Sr2MgZnP2F2 in P-4m2, (1+1) SL by WC => formation energy from the elements -2.01 eV/atom
intermetallic Hf4CuZnGa2 in R-3m by SevenNet-0 (machine-learned potential) => elastic stiffness c44 8.27 GPa, maximum zone-centre phonon frequency ω_max of the modelled cell 141.4 cm⁻¹, Hill-averaged Poisson ratio 0.465, speed of sound (longitudinal, polycrystalline) 3.437 km s⁻¹, transverse acoustic velocity v_T in polycrystalline form 0.882 km s⁻¹, Debye temperature from elastic wave velocities 114.8 K
Cu4Ge2TeSSe4 in Cm, (2+2) SL by DFT (r2SCAN) => atomic volume 21.8 Å³/atom
intermetallic Ir4In3Pb3 in P2/m, (1+1) SL by optB88-vdW => computed E_gap 0.00 eV